| Compound | Case | Theory | Remark | Result |
|---|---|---|---|---|
| a-SiCN:H with 39 at.% H (modeled as Si36N22C28H54) | reaction Si-H + NH3 → Si-NH2 + H2 of one molecule with one Si-H bond, one representative 1.47 Å bond, attacked Si coordinated by 1 H and 3 N, leaving H by 1 Si | r²SCAN+rVV10 | this method missed its lab check on reaction energies; the glass is a bond-switching model | ΔG_rxn (25 °C, gas-phase byproduct, each gas at 1 bar) -0.42 eV; ΔG_rxn (400 °C, gas-phase byproduct, each gas at 1 bar) -0.31 eV; ΔG_rxn (900 °C, gas-phase byproduct, each gas at 1 bar) -0.24 eV |
| porous organosilicate glass (SiCOH) with two methyl groups to three Si (modelled as Si27C18O45H54) | reaction Si-O + HBr → Si-Br + H-O of one molecule with one Si-O bond, at one 1.62 Å bond picked as typical, with the attacked Si bonded to 3 O and 1 C, and the leaving O to 2 Si at an angle of 141° to the bond | r²SCAN+rVV10 | this method missed its lab check on reaction energies; the glass is a bond-switching model | ΔG_rxn (25 °C, each gas at 1 bar) 0.93 eV; ΔG_rxn (400 °C, each gas at 1 bar) 1.47 eV; ΔG_rxn (900 °C, each gas at 1 bar) 2.15 eV |